First-principles data

Formula  Space group  Method  CBM effective mass [m_e]
AgCrSnSe2S2  Imm2  DFT (r2SCAN)  0.30